Calculated properties

formula, case, functional, remark, "C 1s binding energy (referenced to the Fermi level, calibrated to one measured line) [eV]"
pristine ruthenium (0001) substrate, "C atom (bonded to 3 H and C; one of 2 alike) of intact adsorbed 3-hexyne, coverage 0.99 × 10¹⁴ cm⁻²", PBEsol ΔSCF on r2SCAN+rVV10 geometries, "its lab check passed, but had no case like this", 284.34